First-principles data

* trigonal sodium sulphite [P-3, trigonal], neutral Na vacancy (V_Na) (site 1 of 3), 36-atom cell, chemical potentials of the pure elements: SevenNet-l3i5 (machine-learned potential) defect formation enthalpy ΔH_f 1.94 eV
* Na2HgSe2 [I4/mmm], neutral Hg-on-Se antisite, 25-atom cell: HSE06 calculated largest energy gap near the Fermi level 1.377 eV, calculated gap between the highest occupied and lowest unoccupied levels 1.377 eV